{"formula": "MgCd2WO6", "sg": "R3", "case": "+3% shear strain between [0001] and [11-20]", "xc": "HSE06", "theoretical energy band gap [eV]": 4.0}
{"formula": "Ag2SiSe3", "sg": "C2/c, No. 15", "case": "on the lattice of Ag2SiS3", "xc": "HSE06", "theoretical energy band gap [eV]": 0.5}
{"formula": "lead(IV) sulfide", "sg": "R-3m, No. 166", "xc": "HISS", "theoretical energy band gap [eV]": 0.0}
{"formula": "aluminum vanadate", "sg": "Cmcm, No. 63", "xc": "HSE12", "theoretical energy band gap [eV]": 5.3}